Calculations on the reaction O-H* + GaMe3 → O-GaMe2* + CH4 (first ligand exchange) on Si(100)-(2×1) with 0.5 ML OH and 0.5 ML H, one of each per dimer, every OH on the same side of the dimer row (1.18 nm² cell) with transition-state theory on r2SCAN+rVV10 (remark: this method missed its lab check on barriers) yield a log10 of the reaction rate per free site in s⁻¹ from the gas at 1 Torr and 100 °C of 0.9, a log10 of the reaction rate per free site in s⁻¹ from the gas at 1 Torr and 200 °C of 0.7, a log10 of the reaction rate per free site in s⁻¹ from the gas at 1 Torr and 300 °C of 0.7, a log10 of the reaction rate per free site in s⁻¹ from the gas at 1 Torr and 400 °C of 0.6, a log10 of the rate constant in s⁻¹ from the adsorbed state at 100 °C of 2.6 and a log10 of the rate constant in s⁻¹ from the adsorbed state at 200 °C of 4.8.